Computed values

| Formula | Space group | Case | Functional | V$_{avg}$ for K intercalation [V] |
|---|---|---|---|---|
| tetragonal CrTiF6 | I4/mmm, tetragonal | - | r2SCAN+U | 2.82 |
| VMoF6 | Fm-3m | - | r2SCAN+U | 2.72 |
| VPbF$_6$ | Fm-3m | element: K | r2SCAN+U | 3.68 |